Calculated properties

Ag(111) on Bi2O3(010) (bismite structure); r2SCAN+rVV10; metal–substrate distance: 2.52 Å
Nb$_{3}$Au$_{2}$/GaAs (110) Schottky junction; r2SCAN with HSE06 band edges (remark: this method failed its lab check); Schottky barrier Φ$_{n}$: 0.66 eV; Schottky barrier Φ$_{p}$: 0.57 eV
NiW gate on a-SiO$_{2}$; r2SCAN with HSE06 band edges (remark: a learned potential made the glass; doubtful); Schottky barrier Φ$_{p}$: 4.937 eV
VZn$_{3}$/4H-SiC (0001) Schottky junction; r2SCAN with HSE06 band edges (remark: this method failed its lab check); Schottky barrier Φ$_{n}$: 1.38 eV; Schottky barrier Φ$_{p}$: 1.76 eV
largely disordered AlY gate on a-Al$_{2}$O$_{3}$, interfacial oxygen 4.5 nm⁻²; r2SCAN with HSE06 band edges (remark: a learned potential made the glass; doubtful); Schottky barrier Φ$_{p}$: 5.298 eV
GdSi$_{2}$/Si (100) Schottky junction, with B segregation; r2SCAN with HSE06 band edges (remark: this method failed its lab check; 4f levels left out); Schottky barrier Φ$_{n}$: 0.47 eV; Schottky barrier Φ$_{p}$: 0.65 eV
LaSi on Si(001), with segregated Ca; r2SCAN; interfacial energy σ: 0.38 J m⁻²
R3m GeTe (11$\bar{2}$0) on top of Ia$\bar{3}$ Lu$_{2}$O$_{3}$ (110); r2SCAN+rVV10; separation work: 0.79 J m⁻²; smallest cross-interface atomic separation: 1.87 Å; interface dipole potential: 1.72 eV
P6$_{3}$/mmc Zr (10$\bar{1}$0)/Cmc2$_{1}$ Si$_{2}$N$_{2}$O (110); r2SCAN+rVV10 with HSE06 band edges (remark: this method failed a lab check: a barrier's change between two metals on one substrate); Schottky barrier Φ$_{n}$: 3.22 eV; Schottky barrier Φ$_{p}$: 3.43 eV
Si$_{3}$Ge/a-Ge$_{0.9}$La$_{0.1}$O$_{1.42}$N$_{0.35}$ interface; dielectric-dependent PBE0 (remark: a learned potential made the glass; this method failed its lab check); theoretical band-gap energy of the gate insulator: 5.027 eV
F$\bar{4}$3m BP (110) on top of F$\bar{4}$3m ZrCoBi (110); r2SCAN+rVV10; separation work: 2.46 J m⁻²; smallest cross-interface atomic separation: 2.17 Å; interface dipole potential: 1.72 eV
crystalline TaC gate on a-Al$_{2}$O$_{3}$, interfacial oxygen 2 nm⁻²; r2SCAN (remark: a learned potential made the glass); work function Φ of the detached electrode: 5.454 eV; work of separation W$_{sep}$ without relaxation: 2.902 J m⁻²